r²SCAN+rVV10 gives the band of the rock of CH3 bonded to Si (mixed with the antisymmetric Si-C stretch of CH3 bonded to Si; the 3rd highest in wavenumber of 3 such; 3 modes per cell) at the reacting site after the step SiMe3(NMe2) → SiMe3* + NMe2* on W(110) covered by half a monolayer of O in 3-fold hollow sites with (2×1) periodicity (slab model with a cell area of 1.1 nm²) (remark: not checked against measurements; the product may have lower forms) an infrared intensity (per cell, field normal to the surface) of 0.1 km/mol.

rev-vdW-DF2 gives the band of the torsion of OH bonded to Si (mixed with the motion of the slab's own bonds; skeletal bend at Si bonded to four O; one mode per cell) at the reacting site before the step O-H* + (O)2Hf(C5H5)(NMe2)* → (O)3Hf(C5H5)* + HNMe2 (earlier: HfCp(NMe2)3 binds at O-H and loses NMe2 as HNMe2, then the grafted group loses NMe2 as HNMe2 to another O-H) on amorphous SiO2 with 4.1 OH per nm² (1.5 nm² cell) (remark: not checked against measurements; one small patch, and a learned potential made the glass; less sure, as it couples to atoms that were held) an infrared intensity (per cell, field normal to the surface) of 1.5 km/mol.

r²SCAN+rVV10 predicts that the band of the antisymmetric N-C stretch of CH3 bonded to N (one mode per cell) at the reacting site after the step SiMe3(NMe2) → SiMe3* + NMe2* on Al(111) with no preadsorbed species (slab model with a cell area of 1.1 nm²) (remark: not checked against measurements; the product may have lower forms) has an infrared intensity (per cell, field normal to the surface) of 0.0 km/mol.

rev-vdW-DF2 gives the band of the C-H stretch of CH bonded to two C and two Mo (4 modes per cell) at the reacting site after the step RuCp2 → Ru(C5H5)* + C5H5* on Mo(110) with no preadsorbed species (slab model with a cell area of 1.1 nm²) (remark: not checked against measurements; the product may have lower forms) an infrared intensity (per cell, field normal to the surface) of 0.6 km/mol.

rev-vdW-DF2 predicts that the band of the Si-H stretch of SiH bonded to Ge and two Si (one mode per cell) at the reacting site before the step H* + Cl* → HCl(g) (at the two atoms of one dimer (Si-H and Ge-Cl)) on slab of Si(001) with an otherwise unterminated 2×1 surface (slab model with a cell area of 2.4 nm²) (remark: not checked against measurements) has an infrared intensity (per cell, field normal to the surface) of 11 km/mol.

r²SCAN+rVV10 gives the band of the Si-N stretch of NH2 bonded to Si (3 modes per cell) at the reacting site before the step N-H* + HfCp(NMe2)3 → N-Hf(C5H5)(NMe2)2* + HNMe2 on β-Si3N4(0001) (NH2: 6.0 nm⁻², NH: 6.0 nm⁻²) (slab model with a cell area of 1.5 nm²) (remark: not checked against measurements) an infrared intensity (per cell, field normal to the surface) of 71 km/mol.

r²SCAN+rVV10 predicts that the band of the antisymmetric Cu-N stretch of N bonded to two C and two Cu (mixed with the skeletal bend at N bonded to two C and two Cu; one mode per cell) at the reacting site after the step SiMe3(NMe2) → SiMe3* + NMe2* on Cu(110) with no preadsorbed species (slab model with a cell area of 1.1 nm²) (remark: not checked against measurements; the product may have lower forms) has an infrared intensity (per cell, field normal to the surface) of 0.0 km/mol.

PBEsol gives the band of the rock of CH3 bonded to C (mixed with the twist of CH2 bonded to C and two Ru; the 4th highest in wavenumber of 4 such; one mode per cell) at the reacting site after the step ZnEt2 → ZnEt* + Et* on Ru(0001) with hcp-site O at one-quarter-monolayer coverage in a (2×2) arrangement (slab model with a cell area of 1.0 nm²) (remark: not checked against measurements; the product may have lower forms) an infrared intensity (per cell, field normal to the surface) of 0.0 km/mol.

rev-vdW-DF2 gives the band of the torsion of OH bonded to Ga (mixed with the Ga-O stretch of OH bonded to two Ga; the lower in wavenumber of 2 such; 2 modes per cell) on hydroxylated β-Ga2O3(010) (5.8 terminal OH/nm², 5.8 bridging OH/nm²) (slab model with a cell area of 1.4 nm²) (remark: not checked against measurements; less sure, as it couples to atoms that were held) an infrared intensity (per cell, field normal to the surface) of 1.7 km/mol.

r²SCAN+rVV10 predicts that the band of the O-H stretch of OH bonded to two Hf (the higher in wavenumber of 2 such; one mode per cell) at the reacting site before the step O-H* + O-HfCl3* → (O)2HfCl2* + HCl (earlier: HfCl4 binds at O-H and loses Cl as HCl) on amorphous HfO2 with 6.7 OH/nm² (slab model with a cell area of 1.2 nm²) (remark: not checked against measurements; one small patch, and a learned potential made the glass) has an infrared intensity (per cell, field normal to the surface) of 22 km/mol.

rev-vdW-DF2 predicts that the band of the rock of CH3 bonded to N (the 2nd highest in wavenumber of 3 such; one mode per cell) at the reacting site before the step NMe2* + H* → HNMe2 (earlier: HNMe2 dissociates at a bond to H) on Ir(111) with no preadsorbed species (slab model with a cell area of 1.0 nm²) (remark: not checked against measurements) has an infrared intensity (per cell, field normal to the surface) of 0.0 km/mol.

PBEsol predicts that the band of the Ga-O stretch of OH bonded to Ga and Ti (one mode per cell) at the reacting site after the step O-H* + TiCl4 → O-TiCl3* + HCl on amorphous InGaZnO4 with 6.9 OH/nm² (slab model with a cell area of 1.2 nm²) (remark: not checked against measurements; one small patch, and a learned potential made the glass; the product may have lower forms) has an infrared intensity (per cell, field normal to the surface) of 9.3 km/mol.

PBEsol gives the band of the antisymmetric deformation of CH3 bonded to Si (mixed with the antisymmetric deformation of CH3 bonded to N; 7 modes per cell) at the reacting site after the step SiMe3(NMe2) → SiMe3* + NMe2* on bare InAs(110) (1.6 nm² cell) (remark: not checked against measurements; the product may have lower forms; rough, from few k-points) an infrared intensity (per cell, summed over both in-plane directions) of 110 km/mol.

rev-vdW-DF2 gives the band of the rock of CH3 bonded to Si (the higher in wavenumber of 2 such; 3 modes per cell) at the reacting site after the step O-H* + SiMe3(NMe2) → O-SiMe3* + HNMe2 on hydroxylated monoclinic ZrO2(-111) (bridging OH density 4.5 nm⁻²) (slab model with a cell area of 1.3 nm²) (remark: not checked against measurements; the product may have lower forms) an infrared intensity (per cell, field normal to the surface) of 16 km/mol.

PBEsol gives the band of the N-Hf stretch of Hf bonded to three Cl and N (mixed with the Ti-N stretch of N bonded to Hf and five Ti; one mode per cell) at the reacting site after the step HfCl4 → HfCl3* + Cl* on bare TiN(100) (1.2 nm² cell) (remark: not checked against measurements; the product may have lower forms) an infrared intensity (per cell, field normal to the surface) of 0.5 km/mol.

rev-vdW-DF2 gives the band of the C-C stretch of CH3 bonded to C (mixed with the N-C stretch of CH2 bonded to C and N; the lower in wavenumber of 2 such; 2 modes per cell) at the reacting site after the step Si-H* + Hf(NEtMe)4 → Si-Hf(NEtMe)3* + HNEtMe on dimerized 2×1 (100) surface of Si0.5Ge0.5 with one hydrogen atom chemisorbed on each dimer atom (slab model with a cell area of 1.2 nm²) (remark: not checked against measurements; one random arrangement of the alloy; the product may have lower forms) an infrared intensity (per cell, field normal to the surface) of 5.6 km/mol.